Crystal & Symmetry & System & Method & Remark & Result \\
\hline
Sn₂Sc₂La₂O (103) & I4/mmm, No. 139 & ScO-terminated, with Sn beneath and, on the other side, Sn-terminated, with La₂Sc beneath & r²SCAN & - & mean surface energy 1.18 J/m²; mean tensile surface stress averaged over directions 0.8 N/m \\
HfSiO4 & I41/amd & Zr on Si's site & DD-RSH-CAM & - & zero phonon line (hole capture at charge -1) 7.70 eV; relaxation energy (hole capture at charge -1) 1.14 eV; mean phonon energy (hole capture at charge -1) 79 meV; lower bound on the Huang Rhys factor (hole capture at charge -1) 14.5; classical barrier to nonradiative capture (hole capture at charge -1) 9.47 eV; emission peak if radiative (hole capture at charge -1) 6.56 eV \\
BaCO3 & Pmmn & Na on Ba's site & r²SCAN with HSE06 band edges & further charges may be stable & transition level above valence band (0/-1) 1.20 eV; transition level below conduction band (0/-1) 5.27 eV \\
Hf₃CeO₈ & P1, No. 1 & Gd at the Ce position & HSE & 4f levels left out & transition level above valence band (+1/-1) 0.90 eV; transition level below conduction band (+1/-1) 2.76 eV \\
C6H8CdI2N4 & C2/c & (201) surface, ending in H over H (out of NH), C, C, half a plane of I, C, N (out of NH), H and N, from the bulk band edges & HSE & - & ionization energy 5.9 eV \\
beta-lanthanum disulfide (010) & - & S-terminated, with La beneath, from the bulk band edges & HSE & - & electron affinity 4.7 eV \\
half-Heusler zirconium nickel tin & - & As at the Sn position & r²SCAN with HSE06 band edges & further charges may be stable & transition level above valence band (+1/0) 0.57 eV; transition level below conduction band (+1/0) 0.01 eV \\
MoMgN₂ & P6₃/mmc, No. 194 & Mo self-interstitial & r²SCAN with HSE06 band edges & - & unpaired electrons (charge +3) 1; unpaired electrons (charge +2) 0.00; unpaired electrons (charge +1) 1; unpaired electrons (charge 0) 0.00 \\